[SevenNet-l3i5 (machine-learned potential)] Ba2InO4 (space group No. 139): bulk modulus = 84 GPa
[r2SCAN+rVV10] (10-10) Ti2ZnAl3 surface (space group No. 194), d_slab = 13.3 Å: density of states within about 0.2 eV of the Fermi level = 0.748 states/eV per atom